amorphous In-Ga-Zn oxide (In:Ga:Zn = 5:1:3), O atom (bonded to 3 In; 2.64 Å from the defect) at an O vacancy (charge +2; the missing O was bonded to 2 In and 2 Zn; nearest metals In at 2.1 Å, Zn at 2.4 Å, In at 2.5 Å, Zn at 2.7 Å and Zn at 2.9 Å) / LAK on r2SCAN geometries (remark: such values missed their lab check; a learned potential made the glass; includes a lasting rearrangement of the glass) / oxygen-17 quadrupolar coupling C_Q: 4.30 MHz
bare Mo(110), loss peak (mostly the symmetric stretch of H bonded to Mo and Si) in the infrared difference spectrum (after less before, reacting groups only, field normal to the surface, 20 cm-1 line width) of the step SiH2* → SiH* + H* (earlier: SiH4 dissociates at its bond to H, then the fragment gives H to the face), 1.1 nm² cell / r2SCAN+rVV10 (remark: such values missed their lab check in r2SCAN+rVV10; the product may have lower forms) / harm. freq.: 1568 1/cm
C2H4 adsorbed on Al/Cu-terminated η2-CuAl(001) (axes b < c < a) / detailed balance with unit sticking on optB88-vdW//rev-vdW-DF2 (remark: the same calculation in rev-vdW-DF2 missed its lab check on binding energies) / log10 k$_{des}$(200 °C) in s⁻¹: 1.5 / log10 k$_{des}$(300 °C) in s⁻¹: 4.2 / log10 k$_{des}$(400 °C) in s⁻¹: 6.0
pristine Ir(111), C atom (bonded to H, 2 C and Ru; C-C 1.42 to 1.44 Å, C-Ru 2.24 Å; one of 5 alike) of intact adsorbed RuCp2, areal coverage of 0.98 per square nanometer / r2SCAN on r2SCAN+rVV10 geometries (remark: partly dissociated, with a bond stretched by over 18%; at best metastable, as a reacted form is lower; a charge-transfer final state, so the main line may lie higher) / Bader charge on core-ionised C, counting the hole's positive charge: -1.23 e / ΔN$_{Bader}$ of the adsorbate (core-hole state minus ground state, overestimates charge transfer): 0.88
Cu on Nb's site in amorphous NbN, mean over sites / PBEsol on r2SCAN geometries (remark: not checked against measurements; a learned potential made the glass; some hops differ from the host atom's; only 1 site gave a value; sites were chosen for an easy hop of the host's atom) / energy gained on bringing a Nb vacancy from far away to a neighbouring site: -0.16 eV
hafnium zirconate (HfZrO$_{4}$) (P$\bar{1}$, no. 2), Sr substituting for Hf, ordered alloy / DFT (r2SCAN) (remark: this charge state isn't settled) / Bader charge of the Sr atom in charge state +2: 1.63 e
Si-site S at the commensurate WSi$_{2}$(110)/TaN(0001) heterointerface, with tetragonal WSi$_{2}$ and Ta-terminated TaN of WC type, substitutional at the Si site under greatest compression, 0.71 nm² per solute, 4:9 supercell matching, rotation 0.2°, in-plane strain in TaN of 3.1% and 2.3% / DFT (r2SCAN) (remark: not checked against measurements; an idealized interface, with no sites tried inside the TaN) / energy of the segregated solute minus that of the solute on a substitutional site in bulk WSi$_{2}$: -0.31 eV
cyclo[CH(SiH3)CHCHCHCH] adsorbed on Si/Ti-terminated Ti5Si3(0001) / r2SCAN+rVV10//rev-vdW-DF2 (remark: the same calculation in rev-vdW-DF2 missed its lab check; run without spin, with rev-vdW-DF2's change with spin added; the program warned about an electronic state; some starts fell apart, so it may be short-lived) / chemisorption or physisorption energy (negative if bound): -2.84 eV / formation energy E$_{f}$ with respect to gaseous SiH$_{4}$, CH$_{4}$ and H$_{2}$: 3.92 eV
α-cristobalite SiO2(101) with 4.9 single silanols per nm², band of the Hf-Cl stretch of Cl bonded to Hf (mixed with the skeletal bend at Ge bonded to four O; the lower in wavenumber of 2 such; one mode per cell) at the reacting site after the step Ge-O-H* + HfCl4 → Ge-O-HfCl3* + HCl (earlier: GeCl4 binds at O-H and loses Cl as HCl, then H2O replaces the grafted group's Cl with OH, releasing HCl (three times)), 1.6 nm² cell / r2SCAN+rVV10 (remark: not checked against measurements; the product may have lower forms; less sure, as it couples to atoms that were held) / IR intensity per cell with the field normal to the surface: 13 km/mol
interstitial Mg in amorphous Ti$_{38}$B$_{25}$N$_{37}$, relaxed from the largest voids, site-averaged / PBEsol on r2SCAN geometries (remark: not checked against measurements; a learned potential made the glass) / formation energy in the Mg-rich limit (bulk Mg reference): -0.47 eV
monoclinic gallium sesquioxide (Ga$_{2}$O$_{3}$) (C2/m, no. 12), β-gallia structure, lattice parameters b < c < a, monoclinic angle 104°, compressed in the [001] direction with transverse and shear stresses relaxed / RPBE (remark: past the first instability in r2SCAN) / true stress in compression at 23% strain: 70.9 GPa / true stress in compression at 24% strain: 74.2 GPa
aqueous oxidation of the Ge-H bond of GeH2(GeH3)-H (a cluster model of germanium) by peracetic acid with HF, 3 additional explicit water molecules, 1 M preassociated etchant, single-step oxidation / LC-ωPBE-D3(BJ)/SMD//B3LYP-D4 (remark: this method missed its lab check; B3LYP-D4 and ωB97M-V disagree, so the saddle may be misplaced; ωB97M-V's barriers for Ge and SiGe are far above those from measured etch rates) / maximum Gibbs energy rise from the reactants or any minimum to a later transition state at 25 °C: 147.9 kJ/mol / log10 of the per-bond transition state theory rate in s⁻¹ at 25 °C with 1 M preformed etchant complex: -13.1